First-principles data

We ran HSE06 on a Ge dangling bond (backed by two Si and one Ge) with N in place of the Ge near the interface of SiO2 on relaxed Si0.75Ge0.25(001) (0.9 Å deep in Si0.75Ge0.25, measured from interface 1) (remark: one site in one model; shallow levels aren't counted) and found that its equilibrium defect charge state across the full band gap of Si0.75Ge0.25 is 0.00 e.
When the H interstitial near the interface between HfO2/SiO2 and Si0.75Ge0.25(001) strained to Si (1.3 Å inside the amorphous SiO2 layer from interface 1, the top (001) Si0.75Ge0.25 face, coordinated by 1 Si when q = +1 and by 1 Si when q = -1) is calculated with HSE06 (remark: one site in one model; shallow levels aren't counted), the equilibrium defect charge state across the full band gap of Si0.75Ge0.25 is -1 e.